Crystal & Space group & System & Method & 3D Cu vacancy migration barrier [eV] \\
\hline
ordered CuI0.5Cl0.5 & I-42d & ion: Cu, by: vacancy, directions: 3 & r2SCAN+rVV10 (on a learned potential's structures, which DFT didn't relax again where its forces were small, with any size correction from that potential's own relaxations) & 0.13 \\
CuS4TaTc2 & P-1 & ion: Cu, by: vacancy, directions: 3 & r2SCAN (on a learned potential's structures, which DFT didn't relax again where its forces were small, with any size correction from that potential's own relaxations) & 0.53 \\